DFT results

DD-r2SCAN predicts that the V_O–P_Si center in alpha-quartz silica (ground-state configuration in each charge state) (remark: its two charges lie on unlike sites or axes; not checked against measurements) has a transition level above valence band (+1/0) of 7.34 eV, a pressure coefficient of the transition level's height above the valence band (+1/0) of 96 meV/GPa and a pressure coefficient of the transition level's depth below the conduction band (+1/0) of 33 meV/GPa.
DD-RSH-CAM gives the point defect P_i in α-silicon nitride (remark: a lower state may be missing; this method missed its lab check) a transition level above valence band (0/-1) of 4.09 eV, a transition level below conduction band (0/-1) of 3.17 eV, a transition level above valence band (-1/-3) of 5.59 eV and a transition level below conduction band (-1/-3) of 1.66 eV.
DD-r2SCAN predicts that Mo on Ge's site in rutile GeO2 (space group P42/mnm) (in its lowest form at each charge) (remark: not checked against measurements) has a transition level above valence band (+1/0) of 2.90 eV, a pressure coefficient of the transition level's height above the valence band (+1/0) of 9 meV/GPa and a pressure coefficient of the transition level's depth below the conduction band (+1/0) of 43 meV/GPa.
HSE06 gives the point defect Ni_Zr in baddeleyite (zirconia) (ground-state configuration in each charge state) (remark: not checked against measurements) a transition level above valence band (-1/-2) of 1.42 eV, a pressure coefficient of the transition level's height above the valence band (-1/-2) of 20 meV/GPa and a pressure coefficient of the transition level's depth below the conduction band (-1/-2) of -23 meV/GPa.
HISS predicts that the point defect F_C in 4H-silicon carbide (cubic-like C lattice site (k), N↑ − N↓ = 0 at charge +3 and 1 at charge +2 (moments in μB), local-minimum but not lowest-energy structure at charge +3) (remark: one charge is never the lowest (negative U); this method missed its lab check) has a transition level above valence band (+3/+2) of 1.60 eV and a transition level below conduction band (+3/+2) of 2.09 eV.
r2SCAN+rVV10 predicts that Cl on As's site in free-standing monolayer arsenene (buckled honeycomb) (remark: depends on the cell's size; the same atoms are lower as another defect; such values missed their lab check) has a transition level above valence band (+1/0) of -0.25 eV, a transition level below conduction band (+1/0) of 2.16 eV and a transition level relative to the vacuum level (+1/0) of -5.91 eV.
r²SCAN predicts that N on O's site in amorphous In2O3 (mean over sites) (remark: a learned potential made the glass; not checked against measurements, and a related check on crystals missed) has a transition level above valence band (+1/-1) of 0.90 eV.
HSE06 predicts that the point defect Ca_Dy in bixbyite dysprosium oxide (Wyckoff 8a site, 6-fold coordinated by O, mean neighbour distance 2.28 Å) (remark: a charge may not be stable; a lower state may be missing; the carriers may be the host's own; the host's gap may be too narrow; not checked against measurements; 4f levels left out) has a transition level above valence band (+2/+1) of 0.14 eV and a transition level below conduction band (+2/+1) of 5.34 eV.